Within r2SCAN+rVV10, a surface Ti atom (bonded to 5 O, and to Cl of the adsorbate; 1.6 Å below the adsorbate-free surface's top heavy atom; one of 2 alike) beside intact adsorbed TiCl4 on hydroxylated (001) surface of anatase TiO2 with 4.7 terminal OH groups per nm² (coverage 0.78 per nm²) (remark: the real surface's full reconstruction is left out; a bond of the surface opens) is found to have a shortest bond length Ti-O of 1.72 Å, a longest bond length Ti-O of 2.25 Å and a bond length Ti-Cl (to the adsorbate) of 2.56 Å.